According to PBEsol+DMFT, TiFe<sub>3</sub>Al<sub>2</sub> (#123) has a calculated band gap of 0.00 eV.

According to r2SCAN+D4, MgZnO2 (R3m) (at 4 GPa) has a calculated band gap of 2.32 eV. Experimentally, Mg0.5Zn0.5O (alloy) has a band gap of 4.5 eV (film, metastable solid solution).